First-principles data

| compound | space group | case | method | remark | WF [eV] |
|---|---|---|---|---|---|
| SnCuBa(010) surface | #12 | 8.7 Å slab | r2SCAN meta-GGA | - | 3.3 |
| ThAsS(101) surface | #129 | 3.6 Å slab | SG4 | - | 3.6 |
| Pt₂Co(100) surface | #139 | 6.7 Å slab | r2SCAN+rVV10 | - | 4.8 |
| ZnPdYb(001) surface | #62 | 3.9 Å slab | DFT (PBEsol) | doubtful: the k-mesh, or the interpolation on it, may be too coarse | 3.1 |
| Ga₂Au₂Y(100) surface | #129 | 4.3 Å slab | HSE06 hybrid DFT | doubtful: the cells may differ in a second way, such as a distortion that only some of them made, so their differences needn't come from the stated change | 4.1 |
| NiCuTe | - | (001) film, about 12 Å thick (on the ordered crystal's own axes), with Fe for the outermost Cu | DFT-LDA | - | 4.1 |
| Ru₂GdB₂(010) surface | #70 | 8.9 Å slab | HSEsol | - | 4.1 |
| CoMoVTi(110) surface | #216 | 6.3 Å slab | HISS | - | 4.6 |
| PdRbF₆ | - | film, in (11-20) orientation,, ca. 8 Å thick, in the ordered crystal's own setting, outermost F sites occupied by Cl | GAM | - | 7.1 |
| Al₂CoY | - | film, in (001) orientation,, thickness ~14 Å, Si replacing the outermost Al atoms | BEEF-vdW | - | 4.5 |
| LaTe₂S | #63 | 2D slab, 2-layer stack | MS0 | doubtful | 4.9 |
| VNbO4 | Cmm2 | (100) surface, 9.9 Å film | HSE06 hybrid DFT | - | 4.5 |